First-principles data

Within PBEsol, cubic Ba1 Mg1 O6 Ta2 (Fm-3m) is found to have a magnetic moment per atom of 0.00 μ_B/atom. tetragonal In3 Sr1 Tl1 (I4mm) was studied in r2SCAN, where its ρ_calc equals 7.05 g cm⁻³, its cohesion energy equals 2.54 eV atom⁻¹ and its density of states at the Fermi level equals 0.232 per eV per atom. Within r2SCAN+rVV10, hexagonal Li2O2 is found to have a ρ_calc of 2.42 g cm⁻³, a formation energy with respect to competing phases of -45 meV per atom and a cohesion energy of 3.80 eV atom⁻¹. As measured, it has a density of 2.3 g/cm³. Within PBEsol, cubic Ca4 Cu3 H12 (Im-3m) is found to have a volume of 9.3 A^3/atom.